First-principles data

Ti3MoC3N [Cm] by r2SCAN+SOC -> average DOS within approximately ±0.4 eV of the Fermi level 0.348 states/eV per atom
HfZn3Al3 [R-3m] by hybrid DFT (HSE06) -> average DOS within approximately ±0.4 eV of the Fermi level 0.253 states/eV per atom, isotropic shear modulus μ (Hill approximation) 54.72 GPa, Hill Young's modulus EH 134.6 GPa, single-crystal elastic constant C11 187.7 GPa, single-crystal elastic constant C12 46.08 GPa, single-crystal elastic constant C13 33.87 GPa
NpOS [P4/nmm] by PBEsol+U (remark: doubtful) -> average DOS within approximately ±0.4 eV of the Fermi level 0.792 states/eV per atom, spin polarisation in the vicinity of the Fermi level 82.30 %
In5AlAs3Sb3 [Amm2] by DFT-LDA -> average DOS within approximately ±0.4 eV of the Fermi level 0.358 states/eV per atom
La2Rh4InSn3 [P-4m2], neutral Rh vacancy (site 3 of 3), 30-atom cell by SG4 -> average DOS within approximately ±0.4 eV of the Fermi level 0.727 states/eV per atom
YIn3Te4 [R-3m], neutral yttrium vacancy, 32-atom supercell by DFT-LDA -> average DOS within approximately ±0.4 eV of the Fermi level 0.333 states/eV per atom
TiCoSi [P31m], Lu substituting for Ti, 1 in 9 by hybrid DFT (HSE06) -> average DOS within approximately ±0.4 eV of the Fermi level 0.335 states/eV per atom
NiGa4Al [I4/mcm], In substituting for Ga, 1 in 16 by r2SCAN+SOC (remark: doubtful) -> average DOS within approximately ±0.4 eV of the Fermi level 0.202 states/eV per atom
Zr5GeSb3 [P63/mcm], germanium-site aluminum, site fraction 1/4 by DFT (PBEsol) -> average DOS within approximately ±0.4 eV of the Fermi level 0.464 states/eV per atom
W2Mo2CrC5 [Amm2], carbon-site boron (site 4 of 5), site fraction 1/25 by HSE03 -> average DOS within approximately ±0.4 eV of the Fermi level 0.193 states/eV per atom
TaSi2C3 [Cm], neutral carbon-on-silicon antisite defect (site 4 of 4), 36-atom supercell by r2SCAN+SOC -> average DOS within approximately ±0.4 eV of the Fermi level 0.222 states/eV per atom
NbSi [P213], niobium-site vanadium, site fraction 1/16 by vdW-DF3-opt2 -> average DOS within approximately ±0.4 eV of the Fermi level 0.528 states/eV per atom
Ba3CaSn2O9 [P-3m1], neutral barium vacancy (site 2 of 2), 30-atom supercell by r2SCAN+D3(BJ) -> average DOS within approximately ±0.4 eV of the Fermi level 0.968 states/eV per atom
MgTi5Ni6 [C2/m] by HISS -> average DOS within approximately ±0.4 eV of the Fermi level 0.527 states/eV per atom
SrIrIn2 [Cmcm], strontium-site potassium, site fraction 1/8 by DFT (r2SCAN) -> average DOS within approximately ±0.4 eV of the Fermi level 0.484 states/eV per atom
V4Ru3Co [P4/mmm], Mo substituting for Ru (8-fold site), 1 in 12 by DFT (r2SCAN) -> average DOS within approximately ±0.4 eV of the Fermi level 0.933 states/eV per atom, spin polarisation in the vicinity of the Fermi level 50.24 %, M_tot per cell 15.17 Bohr magnetons, maximum atom-resolved spin moment 1.515 Bohr magnetons
MgAg8Sn2 [P-1], neutral Ag vacancy (site 1 of 4), 33-atom cell by DFT (r2SCAN) -> average DOS within approximately ±0.4 eV of the Fermi level 0.276 states/eV per atom
Sc3GeS2 [P-3m1] by DFT (PBEsol) -> average DOS within approximately ±0.4 eV of the Fermi level 0.474 states/eV per atom
MgIrZn2 [I4/mmm], iridium-site platinum, site fraction 1/9 by hybrid DFT (HSE06) -> average DOS within approximately ±0.4 eV of the Fermi level 0.278 states/eV per atom
Hf2MoPd [Fm-3m], neutral Pd vacancy, 32-atom cell by DFT (r2SCAN) -> average DOS within approximately ±0.4 eV of the Fermi level 0.565 states/eV per atom
AuIn2 [Fm-3m], indium-site manganese, site fraction 1/16 by DFT-LDA -> average DOS within approximately ±0.4 eV of the Fermi level 0.370 states/eV per atom, spin polarisation in the vicinity of the Fermi level -7.26 %, M_tot per cell 4.317 Bohr magnetons, maximum atom-resolved spin moment 4.286 Bohr magnetons
Pt3In2 [P63/mmc], indium-site tantalum (site 2 of 3), site fraction 1/16 by DFT (PBEsol) -> average DOS within approximately ±0.4 eV of the Fermi level 0.280 states/eV per atom
Rh4PdAl5 [P4/mmm], neutral palladium vacancy, 40-atom supercell by r2SCAN+SOC -> average DOS within approximately ±0.4 eV of the Fermi level 0.282 states/eV per atom
PdPtGe [P31m] by rMS-RPBEl -> average DOS within approximately ±0.4 eV of the Fermi level 0.229 states/eV per atom
La3IrO7 [Cmcm] by vdW-DF-cx -> average DOS within approximately ±0.4 eV of the Fermi level 0.433 states/eV per atom, spin polarisation in the vicinity of the Fermi level -29.94 %, maximum atom-resolved spin moment 0.930 Bohr magnetons
Mo4C3Si [Pmm2], neutral N interstitial, 32-atom cell by DFT (PBEsol) -> average DOS within approximately ±0.4 eV of the Fermi level 0.330 states/eV per atom
L21 TiPd2Al, titanium-site molybdenum, site fraction 1/8 by DFT (r2SCAN) -> average DOS within approximately ±0.4 eV of the Fermi level 0.713 states/eV per atom
LaPtSn2 [P21/m] by AM05 -> average DOS within approximately ±0.4 eV of the Fermi level 0.388 states/eV per atom
Mg2Ag3In [Cmmm], indium-site gallium, x_Ga = 25% by DFT (PBEsol) -> average DOS within approximately ±0.4 eV of the Fermi level 0.258 states/eV per atom
Ca5Y3S8 [R-3m], calcium-site lead (site 1 of 3), site fraction 1/10 by DFT (PBEsol) -> average DOS within approximately ±0.4 eV of the Fermi level 0.268 states/eV per atom
Au2CuSn3 [P21/m], copper-site platinum, site fraction 1/4 by DFT (r2SCAN) -> average DOS within approximately ±0.4 eV of the Fermi level 0.336 states/eV per atom
TiCr2 [Fd-3m], titanium-site silicon, site fraction 1/8 by DFT-LDA -> average DOS within approximately ±0.4 eV of the Fermi level 0.727 states/eV per atom